DD-PBE0 on HSE06 geometries predicts that the complex formed by carbon substituting for nitrogen and boron substituting for silicon in β-silicon nitride (charge -1, spin 1/2, on the N site with 3 Si at a mean 1.73 Å, about Cs symmetry, nucleus: N with 3 Si at 1.73 to 1.74 Å, 2.86 Å from the atom with the most spin, mean of 2 alike) has an isotropic ¹⁴N hfcc of 6.15 MHz, a ¹⁴N anisotropic hyperfine constant b (A∥ = a + 2b) of 2.83 MHz, a ¹⁴N quadrupole coupling constant e²qQ/h of -2.10 MHz and a Voronoi atomic spin population ρ of 0.051 electrons. HSE06 predicts that the complex formed by fluorine at an interstitial site and a missing gallium atom in GaN (gallium nitride) (charge -1, spin 1/2, about C1 symmetry, nucleus: N with 4 Ga at 1.94 to 1.96 Å, 2.93 Å from the atom with the most spin) has an isotropic ¹⁴N hfcc of 4.62 MHz, a ¹⁴N anisotropic hyperfine constant b (A∥ = a + 2b) of 1.89 MHz, a ¹⁴N quadrupole coupling constant e²qQ/h of -0.12 MHz, a quadrupolar asymmetry parameter η_Q of 0.30, a Voronoi atomic spin population ρ of 0.032 electrons and a s-orbital spin population in the atom's PAW sphere of 0.002 electrons.